Computed values

## hexagonal Ga$_2$CuIr$_3$Mg$_3$ (space group #189)
DFT (r2SCAN) results
mean Bader basin volume (Mg): 5.1 Å³
mean Bader basin volume (Ir): 24.0 Å³
mean Bader basin volume (Cu): 16.8 Å³
mean Bader basin volume (Ga): 13.1 Å³

## Cs2K2OBr2 (space group I4/mmm)
r2SCAN+rVV10 results
mean Bader basin volume (Cs): 40.5 Å³
mean Bader basin volume (K): 20.6 Å³
mean Bader basin volume (O): 19.4 Å³
mean Bader basin volume (Br): 45.8 Å³